Crystal	Space group	Theory	Remark	Energy of formation [eV per atom]
triclinic Ti3Au3Zn3AlGa2	P-1, #2	PET-OMAD-S (machine-learned potential)	-	-0.39
monoclinic Mg5HfAu6	C2/m, #12	HSE	doubtful: it includes the strain energy of another functional's geometry	-0.56
tetragonal Nb3Ge2	P4/mbm, #127	r2SCAN+D3(BJ)	-	-0.53
RuCuAl	F-43m	GGA-PBEsol	-	0.25
LaLuNi2Sn	Cmmm	HSE	doubtful: it includes the strain energy of another functional's geometry	-0.59
Hf3Zr3Fe8In2	Cm	r²SCAN	-	0.04
orthorhombic Al4Co4Ni4Cu3Ag	Immm, #71	r²SCAN	doubtful: it includes the strain energy of another functional's geometry	-0.16
monoclinic SnGeSTe	Pm, #6	r2SCAN+rVV10	-	-0.26
trigonal LuH3	P-3c1, #165	PET-MAD-S 1.6 (machine-learned potential)	-	-0.64
rhombohedral YRh4Ga2Al	R-3m, #166	HSE	doubtful: it includes the strain energy of another functional's geometry	-1.08
tetragonal TaSn2	I4/mcm, #140	GGA-PBEsol	-	-0.06
cubic HfPdZn2	F-43m, #216	DFT-LDA	doubtful: it includes the strain energy of another functional's geometry	-0.43